Computed values

When A15 CoV3 is calculated with PBEsol+DMFT, the calculated bandgap energy is 0.00 eV.
When Ti5In [Cmmm] is calculated with DFT-HSE06, the calculated bandgap energy is 0.00 eV.
When a (010)-oriented surface of NbTaSnO6 [Cm, No. 8] (3.8 Å film) is calculated with DFT-HSE06, the calculated bandgap energy is 4.17 eV.
When ordered HfTe1.5Se1.5 [Pm, No. 6] is calculated with BEEF-vdW, the calculated bandgap energy is 0.00 eV.
When a (010)-oriented surface of CdK2O2 [Pbcn, No. 60] (9.2 Å film) is calculated with DFT-HSE06, the calculated bandgap energy is 2.12 eV.
We ran AM05 on a (010)-oriented surface of TlSbO4 [Cmmm, No. 65] (10.8 Å film) and found that its calculated bandgap energy is 0.21 eV.
We ran vdW-DF3-opt2 on the (001) surface of Mg3WN3 [Cmcm] (6.6 Å film) and found that its calculated bandgap energy is 0.00 eV.
When Au6La2Ca [P6/mmm, No. 191] is calculated with DFT-HSE06, the calculated bandgap energy is 0.00 eV.
When a (100)-oriented surface of Al2Cu2Ag [P4/mbm, No. 127] (7.1 Å film) is calculated with DFT-HSE06, the calculated bandgap energy is 0.00 eV.
When a (11-20)-oriented surface of Ti2CSb [R-3m, No. 166] (8.0 Å film) is calculated with DFT-HSE06, the calculated bandgap energy is 0.00 eV.
When a (100)-oriented surface of Sc2Ca2Sb2P [I4/mmm, No. 139] (12.1 Å film) is calculated with DFT-HSE06, the calculated bandgap energy is 0.00 eV.
When ZrSOI2 [P-1] is calculated with PBE0, the calculated bandgap energy is 3.70 eV.
When a (101)-oriented film of Co2BaN2 (about 8 Å thick (on the ordered crystal's own axes), with Cu for the outermost Co) is calculated with DFT-HSE06 (remark: doubtful), the calculated bandgap energy is 1.42 eV.
We ran DFT (LDA) on a (0001)-oriented surface of In2Hf6N [P-3m1, No. 164] (10.2 Å film) and found that its calculated bandgap energy is 0.00 eV.
We ran DFT-HSE06 on the (101) surface of Cs2Ga3 [I4/mmm] (17.3 Å film) and found that its calculated bandgap energy is 0.00 eV.
When CdAgCuI4 [C2, No. 5] is calculated with DFT-HSE06, the calculated bandgap energy is 2.74 eV.